Computed values

PET-MAD-S 1.6 (machine-learned potential) predicts that Rb2WF4Cl2 [C2/m, #12] has a min. optical phonon freq. at Γ (imag. as negative) of -65.98 cm⁻¹. LDA gives the neutral Vac_Te defect (site 2 of 5) in Sb4SeTe5 [Cm, #8] (30-site supercell, all Δμ = 0 relative to the elemental phases) (remark: doubtful: it includes the strain energy of another functional's geometry) an energy of formation of 1.68 eV. SG4 predicts that the Ba2In6Sn(10-10) surface [P-3m1, #164] (11.7 Å thin film) has a vacuum work function of 2.84 eV. r2SCAN gives the neutral Vac_P defect (site 3 of 6) in Al7P6As [R3m, #160] (56-site supercell, all Δμ = 0 relative to the elemental phases) an energy of formation of 4.54 eV. SCAN predicts that a neutral Ge vacancy (site 2 of 3) in Ba2MgAl3Ge4 [P-4m2] (30-atom cell) has a density of states within about 0.4 eV of the Fermi energy of 0.253 states/eV per atom. r2SCAN gives the Ba8Ca(110) surface [I4/mmm, #139] (9.0 Å thin film) a vacuum work function of 2.28 eV. PBEsol gives the Rh3NiGa2(110) surface [P4/mmm, #123] (4.2 Å thin film) a magnetization M of 0.18 μB per atom. r2SCAN gives the Cs2CuMnCl6(100) surface [I4/mmm, #139] (3.6 Å thin film) an electron affinity (EA) of 5.02 eV. PBEsol predicts that the neutral Vac_Cu defect (site 2 of 3) in PtCu3 [C2/m, #12] (simulation box of 32 atoms) has a density of states within about 0.4 eV of the Fermi energy of 0.371 states/eV per atom. vdW-DF3-opt2 predicts that the Sn_Al defect (12-fold site) in Co5Al6 [C2/m, #12] (1 out of 18) (remark: doubtful: it includes the strain energy of another functional's geometry) has a substitution energy of 1.06 eV. r2SCAN predicts that CaCoS2 [Pmmn, #59] has an a of 3.866 angstrom, a b of 4.296 angstrom, a lattice parameter c of 8.651 angstrom, a calculated density of 3.771 g/cm³, a mean nearest-neighbour (NN) spacing of 2.378 angstrom and an average nearest-neighbor distance around Co (CN = 5) of 2.221 angstrom. r2SCAN predicts that the (10-10) surface of Mg3Ir2PtIn3 [P-62m] (19.7 Å film) has a mean nearest-neighbour (NN) spacing of 2.704 angstrom, a slab thickness between the outermost nuclei of 18.42 angstrom and a minimum distance between any two atoms of 2.597 angstrom. PET-OMat-S (machine-learned potential) predicts that BaSrSi3 [Amm2] has a highest phonon frequency at q = 0 for the cell used in the calculation of 425.4 cm⁻¹. r²SCAN+D3(BJ)-ATM predicts that Sb substituting for Te (site 1 of 5) in Mg2Cd2ZnTe5 [Cm] (1 in 15) (remark: doubtful: the moment doesn't fit the electron count, so bands are partly filled on this k-mesh) has a net spin magnetisation per cell of 0.556 μB and a largest atomic spin magnetic moment of 0.158 μB. vdW-DF2 gives the neutral Vac_Cu defect (site 2 of 3) in RhPd4Cu5 [P4/mmm, #123] (40-site supercell, all Δμ = 0 relative to the elemental phases) (remark: doubtful: it includes the strain energy of another functional's geometry) an energy of formation of -0.02 eV. r2SCAN gives Hg substituting for Al (site 2 of 6) in GaAl6NP6 [Cm] (1 in 18) (remark: doubtful) a substitution energy of 2.80 eV. r2SCAN gives the Mo_Cu defect in Ba2CuO3 [Immm, #71] (1 out of 5) an a of 3.791 angstrom, a b of 4.340 angstrom, a lattice parameter c of 12.97 angstrom, a ⟨dNN⟩ (dopant site, 4-fold coordination) of 1.873 angstrom and a relative change in mean atomic volume of 4.482 %. PET-OMAD-S (machine-learned potential) predicts that Zr3Ti2TaN6 [C2/m, #12] has a volume per atom of 10.7 Å³/atom. PBEsol predicts that Mg2Au4CuSn [R-3m, #166] has a heat of formation of -0.34 eV atom⁻¹. HSE06 predicts that the Hg5SeTe4(100) surface [I-4, #82] (5.1 Å thin film) has a calculated VBM–CBM gap of 2.51 eV. HSE06 predicts that the Na_Sr defect in Ba3Sr2In4 [P-3m1, #164] (1 out of 8) has a density of states within about 0.4 eV of the Fermi energy of 0.640 states/eV per atom. PBEsol gives the (001) surface of LaNiCu2 [P-1] (6.0 Å film) a calculated VBM–CBM gap of 0.00 eV. HSE06+D3 predicts that an atomically thin sheet of Ga4TeSeS2 [Pm, #6] (number of layers: 2) has a calculated smallest direct gap of 2.103 eV. MACE-MPA-0 (machine-learned potential) gives BaAuO2 [P63/mmc] a min. optical phonon freq. at Γ (imag. as negative) of 28.25 cm⁻¹.